First-principles data

1. H3SBr (R3m), +1.5% uniaxial strain along [1-100]: optB88-vdW E_strain 0.259 meV per atom, uniaxial tensile stress (negative in compression) 0.366 GPa
2. Ti3RuCN3 (Pmm2): GGA-PBEsol average DOS within approximately ±0.2 eV of the Fermi level 0.323 states/eV per atom, GH 109.8 GPa, isotropic Young's modulus in the Voigt–Reuss–Hill (VRH) scheme 292.0 GPa, Poisson's ratio (Voigt–Reuss–Hill average) 0.330, speed of sound (longitudinal, polycrystalline) 8.161 km s⁻¹, transverse elastic wave velocity in the polycrystal 4.114 km s⁻¹